Calculated properties

Bi$_{4}$Au$_{4}$Ba [I4/m] by r²SCAN (remark: doubtful) → DOS near E$_{F}$ (about ±0.2 eV) 0.378 states/eV per atom
NbNiSi [Imma] by optB88-vdW → DOS near E$_{F}$ (about ±0.2 eV) 0.675 states/eV per atom
IrCr$_{2}$ [Cmcm] by SCAN (remark: doubtful: the average over energy may be far from the value at the Fermi level itself, and can even change the other way) → DOS near E$_{F}$ (about ±0.2 eV) 1.041 states/eV per atom
Al$_{2}$NiRu$_{2}$ [I4mm] by vdW-DF3-opt2 → DOS near E$_{F}$ (about ±0.2 eV) 1.091 states/eV per atom